{"compound": "chalcopyrite ZnGeP₂", "system": "temperature: 300, bands: hse06, carriers: holes, doping: 19", "method": "perturbation theory (r2SCAN)", "clamped-ion permittivity ε∞ used for AMSET transport calculations": 10.6}
{"compound": "Ba₄Zn₃Ga₅", "space_group": "P6̄m2, No. 187", "method": "DFT-r2SCAN", "remark": "the magnetic order is undecided", "magnetization M [μ_B/atom]": 0.01}
{"compound": "Ga₂V₄O₁₁", "space_group": "P1̄, No. 2", "method": "r2SCAN+U", "remark": "the magnetic order is undecided", "magnetization M [μ_B/atom]": 0.24}
{"compound": "MgHfO3", "space_group": "R3c", "system": "temperature: 300, mass of: Mg, mass: 97.0", "method": "Boltzmann equation in r2SCAN, with Mg's mass set to 97", "orientation-averaged phonon thermal conductivity at 300 K from the Boltzmann transport equation using r²SCAN and a modified mass for one element [W m⁻¹ K⁻¹]": 10.56, "maximum directional κL at 300 K from the r2SCAN phonon Boltzmann transport equation with one element's mass modified [W m⁻¹ K⁻¹]": 11.41, "κ_lat along the lowest-conductivity axis (T = 300 K, BTE, r²SCAN, mass of one atomic species changed) [W m⁻¹ K⁻¹]": 10.13, "κ_lat anisotropy ratio (max/min) at 300 K from the r2SCAN phonon BTE with mass substitution on a single element": 1.13, "isotopically pure average lattice thermal conductivity at 300 K (r2SCAN, BTE, one element's mass changed) [W m⁻¹ K⁻¹]": 10.70, "mean fractional linewidth ⟨Γ/ω⟩ at T = 300 K from the phonon BTE (r2SCAN, one element assigned a different mass) [%]": 1.96}
{"compound": "Sr₅Hg₂", "space_group": "C2/c, No. 15", "system": "(201) facet", "method": "DFT-PBEsol", "γ_surf [J/m2]": 0.48}
{"compound": "La₇Ni₃", "space_group": "P6₃mc, No. 186", "system": "gap: HSE06, wavelength: 365, period: 100, width: 30, height: 150", "method": "PBEsol, with independent particles", "n_film(365 nm)": 1.89, "optical constant k of the film at 365 nm": 3.07}
{"compound": "PdGeSe", "space_group": "P2₁3, No. 198", "method": "DFT (LDA)", "V/N [Å^3/atom]": 17.8}
{"compound": "CsYHgSe₃", "space_group": "Cmcm, No. 63", "method": "HSEsol", "magnetization M [μ_B/atom]": 0.00}
{"compound": "TbCoSi2", "space_group": "Cmcm", "method": "linear response in r2SCAN", "λe-ph": 0.48}
{"compound": "NiAs-type ScTe", "space_group": "P6₃/mmc, No. 194", "method": "r2SCAN, Reuss's bound at 300 K", "r2SCAN-calculated K_Reuss at 300 K [GPa]": 61.4}
{"compound": "SrMg₅Sn₂", "space_group": "Immm, No. 71", "method": "DFT-r2SCAN", "crystallographic density Dx [g cm⁻³]": 3.50, "decomposition energy ΔEd (compound minus competing phases) [meV atom⁻¹]": 47, "cohesive energy [eV per atom]": 2.41, "N(EF) [per eV per atom]": 0.28}
{"compound": "La₄Zn₂O", "space_group": "I4/mmm, No. 139", "method": "r2SCAN, from the optical spectrum", "intraband plasma frequency [eV]": 2.43}
{"compound": "Ga3O3N", "space_group": "R-3m", "method": "DFT-HSE06", "smallest HSE06 direct gap between the first and second conduction bands near the band edge (up to 5 eV) [eV]": 2.18}
{"compound": "Pt₃Te₂", "space_group": "R32, No. 155", "method": "DFT-r2SCAN", "average interband ε2 from 800 to 2500 nm": 33.2, "⟨σ_abs⟩/V over the 700–1350 nm band for a small sphere in H₂O [μm² per μm³]": 4.7, "⟨σ_abs⟩/V over the 400–700 nm band for a small sphere in H₂O [μm² per μm³]": 18.2}
{"compound": "Y₅BS₄", "space_group": "C2/m, No. 12", "method": "DFT-r2SCAN", "shear modulus μ [GPa]": 62, "Young's modulus E [GPa]": 151}
{"compound": "WAlB", "space_group": "Cmcm, No. 63", "system": "(150) facet", "method": "DFT-r2SCAN", "work function Φ [eV]": 4.56}